| Formula | Case | Theory | Remark | Initial-state contribution to the O 1s binding energy shift from the average over O atoms in the defect-free film [eV] | O 1s binding energy shift in the initial-state approximation, relative to the same atom without the defect [eV] |
|---|---|---|---|---|---|
| amorphous InGaZnO4 | O atom (bonded to 3 In and 1 Zn; 2.99 Å from the defect) at interstitial H (charge +1; as a hydroxyl; nearest metals Zn at 2.2 Å, Zn at 2.4 Å, Zn at 2.7 Å, In at 2.7 Å and In at 2.9 Å) | DFT-r2SCAN | not checked against measurements; a learned potential made the glass; without the cell's charged background, about 0.2 eV higher per unit of positive charge; with the core hole its sign may differ | -0.01 | 0.03 |